Within HSE06 on r2SCAN geometries, an In atom (bonded to 6 O; 3.24 Å from the defect) at interstitial H (charge -1; as H on metal; nearest metals In at 1.8 Å, In at 2.2 Å, In at 2.5 Å, In at 3.0 Å and In at 3.2 Å) in non-crystalline In-Ga oxide of metal composition In:Ga = 2:1 (remark: such values missed their lab check, which had only other elements; a learned potential made the glass; usually not the lowest form at this charge; includes a lasting rearrangement of the glass; the sign means little, as η is near 1) is found to have a ¹¹⁵In C_Q of 210 MHz. Within LAK on r2SCAN geometries, an O atom (bonded to 3 In and 1 Zn at 2.03 to 2.24 Å) in amorphous In-Ga-Zn-O (In:Ga:Zn = 5:1:6) (undefected host, quenched structure no. 3) (remark: such values missed their lab check; a learned potential made the glass) is found to have an oxygen-17 quadrupolar coupling C_Q of 0.65 MHz. Interstitial sulfur diffusion in CoAl (Pm-3m, No. 221) (p(S$_2$) = 1 bar, dilute-solution approximation, compound formation neglected) was studied in r2SCAN + harmonic transition-state theory (remark: not checked against measurements; run without spin, though r2SCAN would give the crystal moments; the small cell strains the interstitial, raising its energy; the small cell strains the saddle, raising its energy), where its log10 P (permeability in atoms/m/s, T = 100 °C) equals -63.9, its log10 P (permeability in atoms/m/s, T = 400 °C) equals -27.6 and its log10 P (permeability in atoms/m/s, T = 800 °C) equals -10.8. the binding of C$_2$O$_4$²⁻ to [Zn(C$_2$O$_4$)(H$_2$O)$_4$] in water to give [Zn(C$_2$O$_4$)$_2$(H$_2$O)]²⁻ and 3 H$_2$O (ligand, in any protonation state: oxalate) was studied in r2SCAN-D4/SMD//B3LYP-D4 with 12 explicit outer waters (remark: the same calculation in ωB97M-V/SMD missed its lab check; the method's mean absolute error on like measurements is 1.9 log units), where its log₁₀ K$_{bind}$ (25 °C) equals 3.5. Within r2SCAN+rVV10, a free-standing (110) film of 8 cation layers cut from monoclinic (P21/c) Hf0.5Zr0.5O2 (Hf and Zr in alternate planes, 1×2 cell, bare) (remark: not checked against measurements) is found to have a bond length averaged over cation layer 1 counting inward from the surface with the higher vacuum level E$_{vac}$ of 2.070 Å, a bond length averaged over cation layer 2 counting inward from the surface with the higher vacuum level E$_{vac}$ of 2.129 Å, a bond length averaged over cation layer 3 counting inward from the surface with the higher vacuum level E$_{vac}$ of 2.125 Å, a bond length averaged over cation layer 4 counting inward from the surface with the higher vacuum level E$_{vac}$ of 2.131 Å, a bond length averaged over cation layer 5 counting inward from the surface with the higher vacuum level E$_{vac}$ of 2.131 Å and a bond length averaged over cation layer 6 counting inward from the surface with the higher vacuum level E$_{vac}$ of 2.125 Å. An O atom (bonded to 1 In, 1 Ga and 2 Zn; 2.88 Å from the defect) at interstitial H (charge -1; as a hydroxyl; nearest metals Zn at 2.3 Å, In at 2.6 Å, Zn at 2.9 Å, In at 2.9 Å and Ga at 2.9 Å) in a-InGaZnO$_4$ at a low density of 5.53 g/cm³ was studied in r2SCAN (remark: not checked against measurements; a learned potential made the glass; metals trap two of the electrons, and in HSE06 such forms are almost never as stable as charge +1; without the cell's charged background, about 0.2 eV higher per unit of positive charge; with the core hole its sign may differ), where its initial-state ΔBE(O 1s) vs. the O mean in the defect-free film equals -0.65 eV and its initial-state O 1s core-level shift (CLS) from the same atom's binding energy in the pristine structure equals -0.66 eV. Within RPBE//rev-vdW-DF2, CH$_3$NCHC* → CH$_2$NCHC* + H* on Co/Si-terminated CoSi(100) is found to have an activation barrier relative to the adsorbed reactant of 1.47 eV. Within LAK, fcc Ir (Fm-3m) (remark: not checked against measurements) is found to have a specific Sharvin conductance, (001) plane of 1.99 ×10¹⁵ S/m², a specific Sharvin conductance, (110) plane of 1.98 ×10¹⁵ S/m², a specific Sharvin conductance, (111) plane of 1.86 ×10¹⁵ S/m² and an orientation-averaged ballistic conductance per unit area of 1.98 ×10¹⁵ S/m².